First-principles data

Within HSE06, Al$_2$SeO$_6$(100) surface (Pnnm) (outermost layer 2 O, subsurface O, from the bulk band edges) is found to have a conduction band minimum below the vacuum level of 4.6 eV.
Within HSE06, olivine-type CaYGaO$_4$(100) surface (outermost layer O, subsurface 2 Ca, from the bulk band edges) is found to have a conduction band minimum below the vacuum level of 0.9 eV.
The (0001) surface of calcite CaCO3 (R-3c) (ending in half a plane of Ca over CO3, from the bulk band edges) was studied in r2SCAN, where its conduction band minimum below the vacuum level equals 0.0 eV.
V$_5$S$_8$(11-1) surface (C2/m) (outermost layer S, subsurface S and V, from the bulk band edges) was studied in r2SCAN, where its conduction band minimum below the vacuum level equals 5.4 eV.